DFT results

the dmpd (2,4-dimethylpentadienyl) H-loss step Ru(dmpd)2* → Ru(CH₃C(CH)CHC(CH₂)CH₃)(dmpd)* + H* on Ru(0001) precovered with 7.5 CO per nm² (1.59 nm² cell, dmpd: 2,4-dimethylpentadienyl) was studied in optB88-vdW//rev-vdW-DF2 (remark: the same calculation in rev-vdW-DF2 missed its lab check on clean surfaces' barriers; any barrier to entering the layer is left out), where its energy of the transition state relative to the gas-phase reactant equals -0.51 eV.
the reaction MoCp2Cl2* → MoCp2Cl* + Cl* on Mo(110) precovered with 11.4 H per nm² (surface cell area 1.75 nm²) was studied in rev-vdW-DF2 (remark: this method missed its lab check on clean surfaces' barriers; any barrier to entering the layer is left out), where its energy of the transition state relative to the gas-phase reactant equals -2.29 eV.